Calculated properties

r²SCAN predicts that the fcc Ir(111)/rocksalt TiN(001)/fcc Ir(111) heterostructure with a TiN thickness of 6 atomic planes (layers given from bottom to top, coincidence supercell of 16:11:16 surface cells, strain ≤ 2.4%, close-packed directions rotated by 4° then 4° from one crystal to the next, leads in twin orientation) (remark: this method missed its lab check; an idealized interface) has an interfacial adhesion energy of the top Ir on TiN of 2.33 J/m^2.

r2SCAN+rVV10 gives the coincidence interface of Ir(111) with bcc Ta(110) (near-coincidence match 6:5, rotated through 19.5°, Ta layer strained in plane by 0.8% and -1.3%) (remark: the same calculation in r2SCAN missed its lab check; an idealized interface) an interfacial adhesion energy of 6.43 J/m^2.